Computed values

alpha-arsenic(III) telluride in C2/m, no. 12, Co interstitial; hybrid DFT (HSE06); nearest-neighbour distance d_NN of Co (neighbour: As), charge +2 2.55 Å; nearest-neighbour distance d_NN of Co (neighbour: As), charge -1 2.40 Å